zinc-blende boron nitride, beryllium-magnesium pair (Be_B–Mg_B), charge -1, spin 1/2, about Cs symmetry, nucleus: B with 4 N at 1.53 to 1.57 Å, 2.75 Å from the atom with the most spin, mean of 2 alike / r²SCAN on HSE06 geometries / quadrupole coupling eQVzz/h of ¹¹B -0.40 MHz / net spin on the atom (in its Voronoi cell) -0.005 electrons